First-principles data

GFN1-xTB (tight binding) run on Ag2ClI (P3m1) finished: lowest optical phonon frequency at Γ (imaginary shown as negative) = 28.21 cm-1
PET-MAD-S 1.6 (machine-learned potential) run on HgZnS2 (P3m1) finished: lowest optical phonon frequency at Γ (imaginary shown as negative) = 37.72 cm-1